The band of the C-H stretch of CH3 bonded to N (mixed with the antisymmetric C-H stretch of CH3 bonded to N; the 2nd highest in wavenumber of 3 such; one mode per cell) at the reacting site after the step N-H* + Hf(NMe2)4 → N-Hf(NMe2)3* + HNMe2 on AlN(10-10) slab with a single H adsorbed on every top-layer N and a single NH<sub>2</sub> on every top-layer Al (cell covering 0.9 square nanometres) was studied in rev-vdW-DF2 (remark: the product may have lower forms), where its average interatomic distance in the bonds that stretch equals 1.111 Å.

Within rev-vdW-DF2, Ti(C<sub>6</sub>H<sub>6</sub>)<sub>2</sub> adsorbed on silicon-terminated C54-TiSi<sub>2</sub>(111) after deposition of 15.4 at./nm² of silicon (1.82 nm² of surface per periodic cell) (remark: this method missed its lab check on clean surfaces; the surface itself rearranges; the layer is metastable) is found to have an energy of adsorption (negative = exothermic) of -1.54 eV and a change in adsorption energy relative to the clean surface (positive = weaker binding) of -0.49 eV.

gaseous SnH2Cl2 was studied in PBE0-D3(BJ), where its Sn-H bond length (central atom to ligand) equals 1.697 Å, its Sn-Cl bond length (central atom to ligand) equals 2.318 Å, its intrinsic atomic orbital charge on the central Sn equals 1.02 e and its Q<sub>Bader</sub> of the central Sn equals 1.75 e.

Within LAK on r²SCAN geometries, an O atom (bonded to 2 In, 1 Ga and 1 Zn; to 1 In, 1 Ga and 1 Zn without the defect; 2.73 Å from the defect) at an O vacancy holding one H (charge -1; as H on metal; the missing O was bonded to 1 In, 1 Ga and 2 Zn; nearest metals Zn at 2.0 Å, In at 2.1 Å, Zn at 2.3 Å, Ga at 2.4 Å and Zn at 2.9 Å) in amorphous In-Ga-Zn oxide (In:Ga:Zn = 5:1:6) (remark: such values missed their lab check; a learned potential made the glass; it may ionize in a larger cell; metals trap two of the electrons, and in HSE06 such forms are almost never as stable as charge +1) is found to have a ¹⁷O quadrupole coupling C_Q (eQV_zz/h) of 3.58 MHz.

Within HSE06-D3(BJ)//r²SCAN+rVV10, the etch step *TiCl + *O + HF(g) + HF(g) → *TiCl-F + *O-H + HF(g) (HF splitting its H-F bond over TiCl and O, with a second HF as the proton's relay) on rutile TiO<sub>2</sub>(110) slab chlorinated to 2.6 terminal Cl and 2.6 bridging Cl per square nanometer (simulation cell with a 1.15 nm² cross-section parallel to the surface) (remark: not checked against measurements; includes the strain of a crowded layer; sensitive to the slab's thickness) is found to have a ΔE<sub>co</sub>-ads of the two molecules prior to reaction (negative means binding) of -1.27 eV.

Within LAK with a full core hole on r²SCAN geometries, an O atom (neighbours Ga at 1.84 Å (which has 4 O), In at 2.07 Å (5 O), In at 2.17 Å (5 O)) in a-InGaZnO<sub>4</sub> (cooling rate 270 K/ps) (undefected host, quenched structure no. 1, broadening width 1 eV, energies corrected to reproduce the experimental peak in ZnO) (remark: such values missed their lab check; a learned potential made the glass) is found to have a photon energy at which the O K-edge absorption cross section first reaches 0.25 Mb of 531.65 eV, a center of gravity of the O K-edge absorption from 528 to 548 eV of 538.47 eV, an O K-edge NEXAFS peak position (1st of 4) of 533.3 eV, an O K-edge XAS peak position (peak 2 of 4) of 535.7 eV, a photon energy at the 3rd of 4 O K-edge absorption maxima of 540.6 eV and an oxygen K-edge absorption peak energy (4th of 4 peaks) of 544.1 eV.

the gas-phase formation of Zr(HCOO)Cl<sub>3</sub> and HCl from ZrCl<sub>4</sub> and HCOOH by protonolysis was studied in collision-limit rate theory on PW6B95-D3(BJ)//ωB97X-D3(BJ) (remark: the same calculation in ωB97M-V missed its lab check on rates; no saddle was found, and the real rate may be far lower), where its base-10 logarithm of an upper limit to the limiting high-pressure rate constant k<sub>∞</sub> in cm³ molecule⁻¹ s⁻¹ at 100 °C equals -10.4, its base-10 logarithm of an upper limit to the limiting high-pressure rate constant k<sub>∞</sub> in cm³ molecule⁻¹ s⁻¹ at 200 °C equals -10.3, its base-10 logarithm of an upper limit to the limiting high-pressure rate constant k<sub>∞</sub> in cm³ molecule⁻¹ s⁻¹ at 300 °C equals -10.2 and its base-10 logarithm of an upper limit to the limiting high-pressure rate constant k<sub>∞</sub> in cm³ molecule⁻¹ s⁻¹ at 400 °C equals -10.1.

Within r²SCAN+rVV10, the reaction Ru(EtCp)2 → C14H17Ru* + H* (by C-H scission; Ru(EtCp)2 = bis(ethylcyclopentadienyl)ruthenium) on bare WC(0001), ending in W (cell footprint 0.88 nm²) (remark: not checked against measurements) is found to have a reaction energy with the products still adsorbed, referenced to the separated reactants of -3.79 eV.

an interface-adjacent O vacancy for o-Hf<sub>0.5</sub>Zr<sub>0.5</sub>O<sub>2</sub>(100) on a-SiO<sub>2</sub> (within orthorhombic-phase Hf<sub>0.5</sub>Zr<sub>0.5</sub>O<sub>2</sub> at a distance of 0.7 Å from interface 1) was studied in TASK (remark: one site in one model; shallow levels aren't counted), where its stable charge q for E<sub>F</sub> at the VBM of orthorhombic Hf<sub>0.5</sub>Zr<sub>0.5</sub>O<sub>2</sub> equals 2 e and its lowest-energy charge state with the Fermi level at the conduction-band minimum of orthorhombic Hf<sub>0.5</sub>Zr<sub>0.5</sub>O<sub>2</sub> equals 0.00 e.

Within r²SCAN+rVV10, the band of the O-H stretch of OH bonded to three Mg (4 modes per cell) at the reacting site before the step O-H* + SiMe3(NMe2) → O-SiMe3* + HNMe2 on hydroxylated MgO(111), with 13.1 bridging OH per nm² (cell covering 0.9 square nanometres) is found to have an average interatomic distance in the bonds that stretch of 0.954 Å and a Cartesian force constant of the bonded pair projected onto the bond axis of 52.6 eV/Å².

One He atom in non-crystalline Ta<sub>2</sub>O<sub>5</sub> (static structure, most stable location in one simulation box, center-to-nearest-atom distance in undisturbed glass: 2.62 Å, shortest contact: He···O 2.65 Å) was studied in r²SCAN+rVV10 (remark: a learned potential made the glass), where its highest harmonic frequency of the guest (host atoms fixed) equals 250 cm-1, its harmonic wavenumber ν̃ of the 2nd highest guest mode in a rigid glass matrix equals 120 cm-1 and its 3rd largest harmonic wavenumber of the guest species with the host immobilized equals 100 cm-1.

the gas-phase dissociative ionization e⁻ + ZrCl4(NCMe) → ZrCl3(NCMe) + Cl⁺ + 2 e⁻ (NCMe: acetonitrile) was studied in PBE0-D3(BJ)//ωB97X-D3(BJ) (remark: not checked against measurements), where its thermodynamic threshold (T = 0 K) equals 17.55 eV.

Within rev-vdW-DF2, the dissociation of adsorbed CH<sub>3</sub>C(C)C(CH<sub>2</sub>)CH<sub>3</sub> into adsorbed CH<sub>3</sub>C(C)C(CH)CH<sub>3</sub> and adsorbed H on the Ru/Si-terminated (110) surface of CsCl-type RuSi is found to have a r(C···H) of the scissile bond in the transition structure of 1.65 Å, an imaginary frequency of the transition state (magnitude, rigid slab) of 752 cm-1, a net Bader charge on the adsorbate in the activated complex of -1.50 e and a ZPVE correction to the forward barrier height of -0.14 eV.

Ag on W(100) in pseudomorphic registry was studied in r²SCAN+rVV10 (remark: this method missed its lab check on wetting; the slab's magnetism may be an artefact), where its differential formation energy per atom of monolayer 1, unstrained bulk metal reference (wetting if negative) equals -0.53 eV, its per-atom energy of added monolayer 2 with the unstrained bulk metal as zero equals -0.09 eV, its per-atom energy of added monolayer 3 with the unstrained bulk metal as zero equals 0.01 eV, its change in surface energy on adding the first monolayer, relative to the bulk metal equals -0.84 J/m², its E<sub>b</sub> per atom at 1 ML vs. free atoms (positive = bound) equals 3.70 eV and its overlayer-to-subsurface energy difference per atom, E<sub>sub</sub> − E<sub>surf</sub>, for the first ML capped by one substrate layer equals 3.37 eV.

Within HSE06-D3(BJ)//r²SCAN+rVV10, the reaction SiH4(g) → SiH3* + H* (dissociative adsorption) at two neighbouring atoms of a step's edge (bare Si and bare Si) on 4H-SiC(000-1) with bilayer-height steps and H termination away from the reaction site (cell cross-section 2.62 nm² parallel to the surface) (remark: r2SCAN+rVV10 missed its lab check on barriers; a barrierless path may exist; a spin crossing wasn't calculated; its electronic state is in doubt) is found to have a reverse activation barrier E<sub>a</sub>(rev) of 2.92 eV.

MoCl adsorbed on Mo(321) was studied in optB88-vdW//rev-vdW-DF2 (remark: the same calculation in rev-vdW-DF2 missed its lab check; some starts fell apart, so it may be short-lived), where its formation energy, ΔE<sub>form</sub>, using solid Mo, HCl gas and H<sub>2</sub> gas as references equals -1.88 eV.